Calculated properties

W3Mo (Pm-3n, no. 223) by MS2 (remark: doubtful) -> density of states within about 0.2 eV of the Fermi energy 0.409 states/eV per atom